Calculated properties

With r2SCAN+U, we obtain for triclinic Fe6 O15 Ti4 (P$\bar{1}$) a calculated band gap of 1.41 eV. Calculations on stannite Cu$_{2}$ZnSiS$_{4}$ with HSE06 yield a calculated band gap of 2.55 eV. Experimentally, Cu2ZnSiS4 (α, orthorhombic) has a band gap of 3.04 eV. Calculations on cubic Ge1 Ra2 (Fm$\bar{3}$m) with HSE06 yield a calculated band gap of 0.00 eV. Calculations on MgZn4Te5 (P3m1) with DD-r2SCANH with spin-orbit coupling yield a calculated band gap of 2.34 eV.